First-principles data

- polar orthorhombic HfO2 [Pca21], C–Zr complex (C_{O}–Zr_{Hf}), charge -1, spin 1/2, on the O site with 4 Hf at a mean 2.18 Å, about C1 symmetry, nucleus: O with 3 Hf at 2.14 to 2.22 Å and 1 Zr at 2.27 Å, 2.53 Å from the atom with the most spin: r2SCAN on HSE06 geometries (remark: this charge is never the stable one; the electron may be partly the host's own) ¹⁷O quadrupole coupling constant 1.08 MHz, ∫(ρ↑ − ρ↓) dV over the atom's Voronoi cell 0.059 electrons
- anatase TiO2 [I41/amd], Mn on Ti's site, charge -2, spin 5/2, about D2d symmetry, nucleus: O with 2 Ti at 1.86 to 1.87 Å and 1 Mn at 2.19 Å, 2.19 Å from the atom with the most spin, mean of 2 alike: r2SCAN on HSE06 geometries (remark: the sign means little, as η is near 1) ¹⁷O quadrupole coupling constant 1.02 MHz
- α-Al2O3 [R-3c], Ir on Al's site, charge +2, spin 1, about C1 symmetry, nucleus: O with 3 Al at 1.88 to 2.04 Å and 1 Ir at 1.95 Å, 1.95 Å from the atom with the most spin: PBEsol on HSE06 geometries (remark: the sign means little, as η is near 1) ¹⁷O quadrupole coupling constant -4.86 MHz
- ordered Hf0.5Zr0.5O2 [Pc], Si–Ta complex (Si_{Hf}–Ta_{Hf}), polar orthorhombic phase, Hf and Zr in alternate (001) planes, charge 0, spin 1/2, about C1 symmetry, nucleus: O with 1 Ta at 2.10 Å, 2 Zr at 2.15 to 2.20 Å and 1 Hf at 2.26 Å, 2.1 Å from the atom with the most spin: PBEsol on HSE06 geometries (remark: this charge is never the stable one; the sign means little, as η is near 1) ¹⁷O quadrupole coupling constant 0.82 MHz
- B1 MgO, Li–vacancy complex (Li_{Mg}–v_{O}), charge 0, spin 1/2, about C4v symmetry, nucleus: O with 6 Mg at 2.09 to 2.13 Å, 3.67 Å from the atom with the most spin, mean of 4 alike: r2SCAN on HSE06 geometries ¹⁷O quadrupole coupling constant -0.59 MHz, ∫(ρ↑ − ρ↓) dV over the atom's Voronoi cell 0.019 electrons
- hexagonal La2O3, substitutional Ge on the La site (Ge_{La}), charge -2, spin 1/2, about C1 symmetry, nucleus: O with 1 Ge at 1.98 Å and 5 La at 2.61 to 2.97 Å, 1.98 Å from the atom with the most spin: r2SCAN on HSE06 geometries (remark: this charge is never the stable one) ¹⁷O quadrupole coupling constant -3.36 MHz, ∫(ρ↑ − ρ↓) dV over the atom's Voronoi cell 0.060 electrons
- baddeleyite (ZrO2), F–Mg complex (F_{O}–Mg_{Zr}), charge 0, spin 1/2, on the O site with 3 Zr at a mean 2.09 Å, about C1 symmetry, nucleus: O with 3 Zr at 2.05 to 2.21 Å, 2.66 Å from the atom with the most spin: r2SCAN on HSE06 geometries (remark: this charge is never the stable one) ¹⁷O quadrupole coupling constant -1.58 MHz, ∫(ρ↑ − ρ↓) dV over the atom's Voronoi cell 0.078 electrons
- alpha-quartz SiO2 [P3221], B–Li complex (B_{Si}–Li_{i}), charge +1, spin 1/2, about C1 symmetry, nucleus: O with 2 Si at 1.60 to 1.62 Å, 2.61 Å from the atom with the most spin: r2SCAN on HSE06 geometries ¹⁷O quadrupole coupling constant -4.88 MHz, ∫(ρ↑ − ρ↓) dV over the atom's Voronoi cell 0.027 electrons
- quartz-type GeO2, Al–Si complex (Al_{Ge}–Si_{Ge}), charge 0, spin 1/2, about C1 symmetry, nucleus: O with 1 Si at 1.60 Å and 1 Al at 1.70 Å, 2.72 Å from the atom with the most spin: r2SCAN on HSE06 geometries (remark: HSE06, which gave the structure, may spread the hole too far) ¹⁷O quadrupole coupling constant -3.34 MHz, ∫(ρ↑ − ρ↓) dV over the atom's Voronoi cell 0.070 electrons
- ZrSiO4 [I41/amd], substitutional P on the Si site (P_{Si}), charge -2, spin 1/2, about C1 symmetry, nucleus: O with 1 Si at 1.66 Å and 2 Zr at 2.08 to 2.31 Å, 2.87 Å from the atom with the most spin: DFT-HSE06 (remark: this charge is never the stable one; the sign means little, as η is near 1) ¹⁷O quadrupole coupling constant 3.10 MHz, quadrupolar asymmetry parameter ηQ 0.91
- tetragonal TiSrO3, substitutional Cr on the Ti site (Cr_{Ti}), charge -1, spin 3/2, about C1 symmetry, nucleus: O with 1 Ti at 1.87 Å, 1 Cr at 1.98 Å and 3 Sr at 2.67 to 2.76 Å, 1.98 Å from the atom with the most spin, mean of 3 alike: r2SCAN on HSE06 geometries (remark: some of the distortion may be the host's own; its structure isn't quite that of the measured centre) ¹⁷O quadrupole coupling constant -1.76 MHz, ∫(ρ↑ − ρ↓) dV over the atom's Voronoi cell 0.021 electrons
- bixbyite In2O3, substitutional Tc on the In site (Tc_{In}), charge +3, spin 1/2, on the In site with 6 O at a mean 2.19 Å, about C2 symmetry, nucleus: O with 1 Tc at 1.78 Å and 1 In at 2.40 Å, 1.78 Å from the atom with the most spin, mean of 2 alike: DFT-HSE06 (remark: the sign means little, as η is near 1) ¹⁷O quadrupole coupling constant -3.46 MHz, quadrupolar asymmetry parameter ηQ 0.91
- HfSiO4 [I41/amd], Co on Hf's site, charge -1, spin 2, about C2v symmetry, nucleus: O with 1 Si at 1.63 Å, 1 Co at 2.03 Å and 1 Hf at 2.23 Å, 2.03 Å from the atom with the most spin, mean of 2 alike: DFT-HSE06 (remark: the sign means little, as η is near 1) ¹⁷O quadrupole coupling constant 3.16 MHz, quadrupolar asymmetry parameter ηQ 0.98
- beta-Ga2O3 [C2/m], Al on Ga's site next to Ca on Ga's site, charge 0, spin 1/2, on the Ga site with 6 O at a mean 2.00 Å and the Ga site with 6 O at a mean 2.00 Å, about C1 symmetry, nucleus: O with 1 Ga at 1.92 Å, 1 Al at 1.96 Å and 1 Ca at 2.32 Å, with the most spin: r2SCAN on HSE06 geometries ¹⁷O quadrupole coupling constant -11.1 MHz, ∫(ρ↑ − ρ↓) dV over the atom's Voronoi cell 0.693 electrons
- B4 ZnO, substitutional Os on the Zn site (Os_{Zn}), charge +1, spin 3/2, about Cs symmetry, nucleus: O with 3 Zn at 1.95 to 2.07 Å and 1 Os at 1.96 Å, 1.96 Å from the atom with the most spin, mean of 2 alike: DD-PBE0 on HSE06 geometries (remark: the ground state is unsure; the sign means little, as η is near 1) ¹⁷O quadrupole coupling constant -1.65 MHz
- w-AlN, Li–O complex (Li_{Al}–O_{N}), charge 0, spin 1/2, about Cs symmetry, nucleus: O with 3 Al at 1.86 to 1.88 Å and 1 Li at 2.03 Å, part of the defect, 3.42 Å from the atom with the most spin: r2SCAN on HSE06 geometries ¹⁷O quadrupole coupling constant 2.44 MHz, ∫(ρ↑ − ρ↓) dV over the atom's Voronoi cell 0.002 electrons
- ZnGaInO4 [P2/m], Li–Sn complex (Li_{Zn}–Sn_{Ga}), Ga and Zn ordered in rows, charge +1, spin 1/2, about C1 symmetry, nucleus: O with 2 Ga at 1.91 to 2.12 Å and 2 Zn at 1.97 to 2.01 Å, 2.69 Å from the atom with the most spin: r2SCAN on HSE06 geometries ¹⁷O quadrupole coupling constant -1.98 MHz, ∫(ρ↑ − ρ↓) dV over the atom's Voronoi cell 0.039 electrons
- BN [F-43m], C on N's site next to O on N's site, charge +1, spin 1/2, about C1 symmetry, nucleus: O with 4 B at 1.61 to 1.67 Å, part of the defect, 2.58 Å from the atom with the most spin: r2SCAN on HSE06 geometries ¹⁷O quadrupole coupling constant 0.94 MHz, ∫(ρ↑ − ρ↓) dV over the atom's Voronoi cell 0.001 electrons